DFT results

[r2SCAN meta-GGA] TaFeP (Pnma), (001) facet, Fe-terminated, with P beneath: directionally averaged tensile surface stress = 2.8 N/m
[r2SCAN meta-GGA] Eu₂PdH₄ (Pnma), (001) facet, EuPdH-terminated, with H beneath: directionally averaged tensile surface stress = 0.8 N/m
[r2SCAN+rVV10] TlYTe₂ (R3̄m), (011̄2) facet, Te-terminated, with TlY beneath: directionally averaged tensile surface stress = 0.2 N/m
[r2SCAN+rVV10] Sr₃Te₂S (P3̄m1), (101̄1) facet, terminated by a half layer of S, with Sr beneath: directionally averaged tensile surface stress = -0.2 N/m
[r2SCAN meta-GGA] NdCuGe2 (Cmcm), (131) surface, ending in Cu over Ge: directionally averaged tensile surface stress = 2.1 N/m
[r2SCAN meta-GGA] Ir₂AuZn₃ (Cmmm), (131) facet, Ir₂AuZn₃-terminated, with Ir₂AuZn₃ beneath: directionally averaged tensile surface stress = 3.7 N/m
[r2SCAN meta-GGA] Mg₃W₂Al₁₈ (Fd3̄m), (110) facet, terminated by a half layer of Al, with a half layer of MgW, 2 Al, 2 Al, a half layer of Al and Mg₂WAl₄ beneath: directionally averaged tensile surface stress = 2.0 N/m
[r2SCAN meta-GGA] Ba₂SmCu₃O₆ (P4/mmm), (103) facet, O-terminated, with O and O beneath: directionally averaged tensile surface stress = 0.4 N/m
[r2SCAN meta-GGA] Sc₂Nb (C2/m), (001) facet, Sc-terminated, with ScNb beneath: directionally averaged tensile surface stress = 1.9 N/m
[r2SCAN meta-GGA] Ca2Pt2Ag (Immm), (011) surface, ending in half a plane of Ag over Pt: directionally averaged tensile surface stress = 0.8 N/m
[r2SCAN meta-GGA] Ni₂GaO₄ (Fd3̄m), (100) facet, terminated by a half layer of Ga, with Ni₂O₄ beneath: directionally averaged tensile surface stress = 0.4 N/m
[r2SCAN+rVV10] NaZr₂AsTe₂ (R3̄m), (0001) facet, terminated by a half layer of Na, with Te beneath: directionally averaged tensile surface stress = 0.1 N/m